Formula, Space group, System, Theory, Result
YCaS2, R-3m, "substitutional lead impurity at the calcium site, 1 out of 7", DFT (r2SCAN), average DOS within approximately ±0.4 eV of the Fermi level 0.360 states/eV per atom
Ga6InP7, R3, -, DFT-PBEsol, enthalpy of formation -0.37 eV per atom